Computed values

r²SCAN predicts that Sc3ZnO [Cmcm, orthorhombic] has a volume per atom of 16.6 Å^3/atom.
r²SCAN predicts that Ta10Al6B [P-31m, trigonal] has a volume per atom of 16.3 Å^3/atom.